Br₆ClRb₂W [I4₁/amd, no. 141] was studied in HSE06, where its calculated bandgap energy equals 1.14 eV.
Within HSE06, Cu2Ga4Te7 [C2] is found to have a calculated bandgap energy of 1.39 eV. Experimentally, Cu2Ga4Te7 (sphalerite, F-43m) has an optical gap of 1.04 eV (300 K, absorption).
Within GW (G0W0@r2SCAN), B2 sodium fluoride is found to have a calculated bandgap energy of 11.58 eV. Experimentally, NaF (NaCl structure, Fm-3m) has a band gap of 11.6 eV.
Within HSE06, SiHF3 [R3m] is found to have a calculated bandgap energy of 10.28 eV.
cubic perchlorate of potash [F4̄3m, no. 216] was studied in r2SCAN, where its calculated bandgap energy equals 6.04 eV. Measurements on KClO4 (Pnma) find a band gap of 6.0 eV (approximate value).
Li₃Ni₂O₆Rh [C2/m, no. 12] was studied in r2SCAN, where its calculated bandgap energy equals 0.00 eV.
Cl₇H₃NSb [P1, no. 1] was studied in r2SCAN+D4, where its calculated bandgap energy equals 2.44 eV.
Cr₂NRbTe₂ [Pmm2, no. 25] was studied in r2SCAN+rVV10, where its calculated bandgap energy equals 0.05 eV.
Within HSE06, BeO₄Te [I4̄, no. 82] is found to have a calculated bandgap energy of 4.91 eV.
VSbO4 [Cmmm] was studied in HSE06, where its calculated bandgap energy equals 2.53 eV.
Within HSE06, AsKZn [P6₃/mmc, no. 194] is found to have a calculated bandgap energy of 1.24 eV.
Within HSE06, H₄K₂Mg [I4/mmm, no. 139] is found to have a calculated bandgap energy of 4.50 eV.
Rb2PdClF3 [P1] was studied in r2SCAN, where its calculated bandgap energy equals 2.22 eV.
RbBiF6 [R-3] was studied in HSE06, where its calculated bandgap energy equals 5.93 eV.
BeN₃VZn [Cc, no. 9] was studied in GW (G0W0@r2SCAN), where its calculated bandgap energy equals 2.54 eV.
Within HSE06, GeInSnTe [R3̄m, no. 166] is found to have a calculated bandgap energy of 0.31 eV.